Computed values

ScNbP (Pnma, #62) by PBEsol => calculated band gap 0.00 eV
Ti5Zn4Al (P4/mmm, #123), (101)-oriented surface, 8.3 Å thin film by HSE06 => calculated band gap 0.00 eV
MnCo2Ge (Fm-3m, #225), Al_Mn, substitution level 1/8 by PBEsol+DMFT => largest lasting moment of a d shell in the paramagnet 3.366 μB, largest instantaneous moment of a d shell 3.554 μB
FeCo4Ga3 (P4/mmm, #123) by r2SCAN => lattice constant a 2.844 Å, lattice constant c 11.46 Å
La2Au (Pnma, #62), (001)-oriented surface, 18.8 Å thin film by HSE06 => density of states within about 0.2 eV of the Fermi level 0.798 states/eV per atom
Pb8Sn2Se3S3Te4 (Amm2, #38) by r2SCAN (remark: doubtful: the cell and its end members may not have kept one structure) => energy of mixing from Pb4SnSe3Te2 and Pb4SnS3Te2 in the I4mm structure 5.443 meV/atom
SrAu3Ag2 (P6/mmm, #191) by rev-vdW-DF2 => density of states within about 0.4 eV of the Fermi level 0.389 states/eV per atom
MgB2F8 (C2/m, #12), atomically thin sheet, 1 layer thick by r2SCAN+D3(BJ) (remark: doubtful) => height between the outermost atoms 5.498 Å, lattice constant a 5.135 Å